DFT results

BiSiSe3 (R-3, #148), electron carriers by HSE06 with spin–orbit coupling -> Seebeck coefficient at 600 K and a carrier concentration of 1e+18 cm⁻³ -423 uV/K, Seebeck coefficient at 600 K and a carrier concentration of 1e+19 cm⁻³ -237 uV/K, Seebeck coefficient at 600 K and a carrier concentration of 1e+20 cm⁻³ -109 uV/K, Seebeck coefficient at 600 K and a carrier concentration of 1e+21 cm⁻³ -68 uV/K